Calculations on a neutral Cu vacancy in Cu2O [Pn-3m] (24-atom cell, O-rich) with DFT-PBEsol yield an E_f of -0.10 eV.

Calculations on a neutral S-on-Se antisite in a sheet of GeSSe (36-atom cell) with DFT (LDA) (remark: doubtful) yield an E_vac − E_CBM of 5.98 eV.

Calculations on the neutral C_i defect in trigonal Ge7C [#156] (32-atom cell) with DFT-r2SCAN yield a maximum change in position of a host atom of 0.763 Å.

With DFT (LDA), we obtain for hexagonal indium (0001) [#194] (13.6 Å film) (remark: doubtful) a mean density of states in a window of roughly ±0.2 eV centred on EF of 0.525 states/eV per atom.